Simulation summary

NbW3S2Se6 (P3m1) (+3.6% biaxial strain in the (0001) plane) was studied in r2SCAN+rVV10, where its density of states within about 0.4 eV of the Fermi level equals 0.216 states/eV per atom.
Pt6Au5Zn (P-6m2) was studied in GGA-PBEsol, where its energy of formation equals -0.04 eV per atom.
Within r2SCAN meta-GGA, TaNb4P5 (R-3m) is found to have a computed band gap of 0.00 eV.
Within r2SCAN meta-GGA, Na2TaNbO6 (R-3) (remark: without LO-TO splitting) is found to have a top optical phonon of 937 cm⁻¹.
Within r2SCAN+rVV10, ZrPdSi2 (Pmn21) is found to have a density of states within about 0.2 eV of the Fermi level of 0.247 states/eV per atom.
SiGe (R-3m) (+3% uniaxial strain along [11-20]) was studied in GGA-PBEsol, where its lattice constant c equals 19.17 Å, its density equals 3.833 g/cm³, its mean distance to the nearest neighbour equals 2.398 Å, its shortest distance from Ge to its first shell of neighbours equals 2.409 Å, its longest distance from Ge to its first shell of neighbours equals 2.451 Å and its mean transverse strain equals -0.641 %.
Within PET-OMat-S (machine-learned potential), WTeO6 (R-3) (+3% biaxial strain in the (0001) plane) is found to have an energy relative to the unstrained cell of 8.345 meV/atom and a mean in-plane stress, positive in tension of 3.390 GPa.
Within PW91, La2NP (R-3m) (+0.5% biaxial strain in the (0001) plane) (remark: doubtful) is found to have a density of states within about 0.2 eV of the Fermi level of 0.114 states/eV per atom.